First-principles data

Compound & System & Theory & Remark & Result \\
\hline
a-SiO$_{2}$ (4.1 OH/nm²) & MoO2Cl2 adsorbed on a full inhibitor layer of benzotriazole (bound by benzotriazole + OH* → C6H4N3* + H2O; 2.1 per nm²), 1.45 nm² cell & transition-state theory on ωB97M-V//r²SCAN+rVV10 & not checked against measurements; one patch of a glass that a learned potential made; the slab has a lower form; with estimated vibrations & Arrhenius E$_{a}$ for molecular desorption at 400 °C 1.05 eV; base-10 logarithm of the rate constant for desorption of the intact molecule in s⁻¹ at 250 °C 7.2; base-10 logarithm of the rate constant for desorption of the intact molecule in s⁻¹ at 400 °C 9.5; base-10 logarithm of the rate constant for desorption of the intact molecule in s⁻¹ at 550 °C 10.9 \\
a-Si$_{3}$N$_{4}$ with 4.3 NH$_{2}$/nm² and 4.3 NH/nm² & pyrrole adsorbed, 1.16 nm² cell & transition-state theory on rev-vdW-DF2//r²SCAN+rVV10 & not checked against measurements; one patch of a glass that a learned potential made; the slab has a lower form & Arrhenius E$_{a}$ for molecular desorption at 250 °C 0.61 eV; base-10 logarithm of the rate constant for desorption of the intact molecule in s⁻¹ at 150 °C 8.8; base-10 logarithm of the rate constant for desorption of the intact molecule in s⁻¹ at 250 °C 10.3; base-10 logarithm of the rate constant for desorption of the intact molecule in s⁻¹ at 350 °C 11.2; base-10 logarithm of the rate constant for desorption of the intact molecule in s⁻¹ at 450 °C 11.9 \\
amorphous Al2O3 with 7.2 OH per nm² & MoCl5 adsorbed on a full inhibitor layer of ethanethiol (bound by EtSH + OH* → C2H5S* + H2O; 4.5 per nm²), 1.11 nm² cell & transition-state theory on optB88-vdW//r²SCAN+rVV10 & not checked against measurements; one patch of a glass that a learned potential made; the slab has a lower form; with estimated vibrations & Arrhenius E$_{a}$ for molecular desorption at 400 °C 1.17 eV; base-10 logarithm of the rate constant for desorption of the intact molecule in s⁻¹ at 250 °C 8.1; base-10 logarithm of the rate constant for desorption of the intact molecule in s⁻¹ at 400 °C 10.6; base-10 logarithm of the rate constant for desorption of the intact molecule in s⁻¹ at 550 °C 12.2 \\
bare Ru(0001) & RuO4 adsorbed on a full inhibitor layer of trimethoxy(propyl)silane (bound by Si(nPr)(OMe)3 → SiC6H15O3* + ½ H2; 1.9 per nm²), less one molecule per cell,, 1.57 nm² cell & transition-state theory on rev-vdW-DF2//r²SCAN+rVV10 & not checked against measurements; its electronic state is in doubt; with estimated vibrations & Arrhenius E$_{a}$ for molecular desorption at 250 °C 4.18 eV; base-10 logarithm of the rate constant for desorption of the intact molecule in s⁻¹ at 150 °C -32.1; base-10 logarithm of the rate constant for desorption of the intact molecule in s⁻¹ at 250 °C -22.6; base-10 logarithm of the rate constant for desorption of the intact molecule in s⁻¹ at 350 °C -16.1 \\
bare W(110) slab & bis(tert-butylimido)bis(dimethylamido)molybdenum adsorbed, 1.48 nm² cell & transition-state theory on r²SCAN+rVV10 & - & Arrhenius E$_{a}$ for molecular desorption at 250 °C 5.58 eV; lg(A/s⁻¹) for desorption of the undissociated molecule, T = 250 °C 24.5; base-10 logarithm of the rate constant for desorption of the intact molecule in s⁻¹ at 150 °C -42.0; base-10 logarithm of the rate constant for desorption of the intact molecule in s⁻¹ at 250 °C -29.3; base-10 logarithm of the rate constant for desorption of the intact molecule in s⁻¹ at 350 °C -20.7; base-10 logarithm of the rate constant for desorption of the intact molecule in s⁻¹ at 450 °C -14.5 \\
pristine TiN(100) & pentakis(dimethylamido)tantalum adsorbed, 1.16 nm² cell & transition-state theory on optB88-vdW//r²SCAN+rVV10 & not checked against measurements; crowded by its periodic images & Arrhenius E$_{a}$ for molecular desorption at 250 °C 1.67 eV; base-10 logarithm of the rate constant for desorption of the intact molecule in s⁻¹ at 150 °C 3.8; base-10 logarithm of the rate constant for desorption of the intact molecule in s⁻¹ at 250 °C 7.6; base-10 logarithm of the rate constant for desorption of the intact molecule in s⁻¹ at 350 °C 10.2; base-10 logarithm of the rate constant for desorption of the intact molecule in s⁻¹ at 450 °C 12.0 \\